First-principles data

Calculations on an ordered monolayer of the phosphonic acid C8H19O3P (R-PO(OH)2 → RPO3H* + ½ H2, R = octyl) on unmodified niobium (110) (molecular coverage 5.21 nm⁻², 2 per periodic cell) with rev-vdW-DF2 (remark: not checked against measurements) yield a reaction energy per molecule (from the uncoated surface and the gas, negative if favourable) of -3.54 eV, a reaction energy per area (from the uncoated surface and the gas, negative if favourable) of -18.4 eV/nm² and a work function of the uncoated surface of 4.68 eV.
With r2SCAN+rVV10 on rev-vdW-DF2 geometries, we obtain for an ordered monolayer of the amine C18H39N (R-NH2 → RNH2*, R = octadecyl) on bare monoclinic ZrO2(001) (3.73 molecules per nm², 1 per cell) (remark: not checked against measurements; the surface may rebuild to a lower form) a reaction energy per molecule (from the uncoated surface and the gas, negative if favourable) of -3.02 eV.
With r2SCAN+rVV10 on rev-vdW-DF2 geometries, we obtain for an ordered monolayer of the thiol C11H24OS (R-SH → RS* + ½ H2, R = 11-hydroxyundecyl) on unmodified iridium (111) (molecular coverage 5.24 nm⁻², 1 per periodic cell) (remark: not checked against measurements; a thicker slab probably binds a little more strongly) a reaction energy per molecule (from the uncoated surface and the gas, negative if favourable) of -2.62 eV.
Calculations on an ordered monolayer of the carboxylic acid C13H26O2 (R-COOH → RCOO* + ½ H2, R = dodecyl) on bare Cu(110) (4.46 molecules per nm², 2 per cell) with BEEF-vdW on rev-vdW-DF2 geometries (remark: not checked against measurements; a thicker slab binds a little more weakly) yield a reaction energy per molecule (from the uncoated surface and the gas, negative if favourable) of -1.70 eV.
With rev-vdW-DF2, we obtain for an ordered monolayer of the thiol C6H5F9S (R-SH → RS* + H*, R = 1H,1H,2H,2H-perfluorohexyl, H* on a surface anion) on adsorbate-free wurtzite-structure ZnO(10-10) (molecular coverage 2.39 nm⁻², 2 per periodic cell) (remark: not checked against measurements) a reaction energy per molecule (from the uncoated surface and the gas, negative if favourable) of -2.37 eV and a reaction energy per area (from the uncoated surface and the gas, negative if favourable) of -5.7 eV/nm².
With rev-vdW-DF2, we obtain for an ordered monolayer of the sulfonic acid C6H6O3S (R-SO3H → RSO3* + ½ H2, R = phenyl) on bare Al(111) (4.84 molecules per nm², 2 per cell) (remark: not checked against measurements; a thicker slab binds a little more weakly) a reaction energy per molecule (from the uncoated surface and the gas, negative if favourable) of -2.23 eV and a reaction energy per area (from the uncoated surface and the gas, negative if favourable) of -10.8 eV/nm².
Calculations on an ordered monolayer of the carboxylic acid C19H38O2 (R-COOH → RCOO* + H*, R = octadecyl, H* on a surface anion) on clean rutile TiO2(110) (molecular coverage 5.23 nm⁻², 2 per periodic cell) with r2SCAN+rVV10 on rev-vdW-DF2 geometries (remark: not checked against measurements; sensitive to the slab's thickness; not every molecule is bonded to the surface; protons moved, so the layer isn't quite the equation's product) yield a reaction energy per molecule (from the uncoated surface and the gas, negative if favourable) of -2.92 eV.
With optB88-vdW on rev-vdW-DF2 geometries, we obtain for an ordered monolayer of the phosphonic acid C6H2F5O3P (R-PO(OH)2 → RPO3H* + H*, R = pentafluorophenyl, H* on a surface anion) on bare GaN(10-10) surface (molecular coverage 3.04 nm⁻², 1 per periodic cell) (remark: not checked against measurements; protons moved, so the layer isn't quite the equation's product) a reaction energy per molecule (from the uncoated surface and the gas, negative if favourable) of -5.90 eV.
Calculations on an ordered monolayer of the alcohol C10H5F17O (R-OH → RO* + ½ H2, R = 1H,1H,2H,2H-perfluorodecyl) on unmodified silver (111) (molecular coverage 2.32 nm⁻², 1 per periodic cell) with r2SCAN+rVV10 on rev-vdW-DF2 geometries (remark: not checked against measurements) yield a reaction energy per molecule (from the uncoated surface and the gas, negative if favourable) of -0.77 eV and a work function of the uncoated surface of 4.52 eV.
Calculations on an ordered monolayer of the phosphonic acid C11H25O3P (R-PO(OH)2 → RPO3H* + H*, R = undecyl, H* on a surface anion) on bare AlN(10-10) (2.59 molecules per nm², 2 per cell) with optB88-vdW on rev-vdW-DF2 geometries (remark: not checked against measurements; protons moved, so the layer isn't quite the equation's product) yield a reaction energy per molecule (from the uncoated surface and the gas, negative if favourable) of -7.65 eV.
Calculations on an ordered monolayer of the alkyne C8H6 (R-C≡CH → RCC* + ½ H2, R = phenyl) on bare Co(0001) (4.76 molecules per nm², 2 per cell) with optB88-vdW on rev-vdW-DF2 geometries (remark: not checked against measurements) yield a reaction energy per molecule (from the uncoated surface and the gas, negative if favourable) of -2.34 eV.
With rev-vdW-DF2, we obtain for an ordered monolayer of the phosphonic acid C11H26NO3P (R-PO(OH)2 → RPO3H* + ½ H2, R = 11-aminoundecyl) on unmodified molybdenum (110) (molecular coverage 4.09 nm⁻², 2 per periodic cell) (remark: not checked against measurements) a reaction energy per molecule (from the uncoated surface and the gas, negative if favourable) of -3.68 eV, a reaction energy per area (from the uncoated surface and the gas, negative if favourable) of -15.1 eV/nm² and a work function of the uncoated surface of 4.84 eV.
With rev-vdW-DF2, we obtain for an ordered monolayer of the carboxylic acid C12H25NO2 (R-COOH → RCOO* + ½ H2, R = 11-aminoundecyl) on unmodified tungsten (110) (molecular coverage 4.04 nm⁻², 2 per periodic cell) (remark: not checked against measurements; a carboxylate has bent over, and binds through its carbon too) a reaction energy per molecule (from the uncoated surface and the gas, negative if favourable) of -3.10 eV and a reaction energy per area (from the uncoated surface and the gas, negative if favourable) of -12.5 eV/nm².
With BEEF-vdW on rev-vdW-DF2 geometries, we obtain for an ordered monolayer of the carboxylic acid C13H26O2 (R-COOH → RCOO* + H*, R = dodecyl, H* on a surface anion) on bare RuO2(110) (2.55 molecules per nm², 1 per cell) (remark: not checked against measurements; r2SCAN+rVV10's magnetism here may be an artefact; without spin, though the layer may be magnetic) a reaction energy per molecule (from the uncoated surface and the gas, negative if favourable) of -3.07 eV.
With optB88-vdW on rev-vdW-DF2 geometries, we obtain for an ordered monolayer of the phosphonic acid C18H39O3P (R-PO(OH)2 → RPO3* + H2, R = octadecyl) on bare Pt(111) (4.28 molecules per nm², 2 per cell) (remark: not checked against measurements) a reaction energy per molecule (from the uncoated surface and the gas, negative if favourable) of -1.99 eV.
Calculations on an ordered monolayer of the phosphonic acid C2H7O3P (R-PO(OH)2 → RPO3H* + H*, R = ethyl, H* on a surface anion) on bare rutile SnO2(110) (2.33 molecules per nm², 1 per cell) with optB88-vdW on rev-vdW-DF2 geometries (remark: not checked against measurements; sensitive to the slab's thickness; protons moved, so the layer isn't quite the equation's product) yield a reaction energy per molecule (from the uncoated surface and the gas, negative if favourable) of -4.01 eV.